## monoclinic HfO2 (P21/c), Hf vacancy
r2SCAN meta-GGA results
metastable transition level above valence band (-2/-3): 1.29 eV

## HfZrO4 (Pc, monoclinic), F_O-v_O complex, ordered alloy phase
r2SCAN meta-GGA results
metastable transition level above valence band (0/-1): 4.30 eV
metastable transition level above valence band (-1/-2): 4.28 eV
metastable transition level above valence band (-2/-3): 4.29 eV

## corundum (Al2O3), Ga_Al-Zn_Al complex
r2SCAN meta-GGA results
remark: some electrons of Ga_Al–Zn_Al(-3) may be the host's own
metastable transition level above valence band (-2/-3): 6.79 eV

## m-ZrO2, Cl_O-v_O complex
HSE06 hybrid DFT results
remark: Cl_O–v_O(+5) may not be converged
metastable transition level above valence band (+5/+4): 0.45 eV
metastable transition level below conduction band (+5/+4): 4.76 eV